Simulation summary

* cubic barium titanium oxide, (211) facet: r2SCAN+rVV10 surface energy 1.20 J/m²
* BiIn7Se20 (Cm), (10-1) facet: r2SCAN+rVV10 surface energy 0.15 J/m²